| compound | space group | functional | remark | ratio of bulk to shear moduli (K/G) | speed of longitudinal sound waves [km/s] | transverse sound velocity [km/s] | mean sound speed [km/s] | Debye temperature θD [K] | minimum lattice thermal conductivity [W/mK] |
|---|---|---|---|---|---|---|---|---|---|
| Ca5Mg3 | P4/mmm | DFT-r2SCAN | metallic, and in good metals electrons carry most of the heat | 1.66 | 5.07 | 2.93 | 3.25 | 298 | 0.58 |
| V12IrSi3 | Pmmm | DFT-r2SCAN | metallic, and in good metals electrons carry most of the heat | 2.09 | 7.09 | 3.83 | 4.28 | 543 | 1.5 |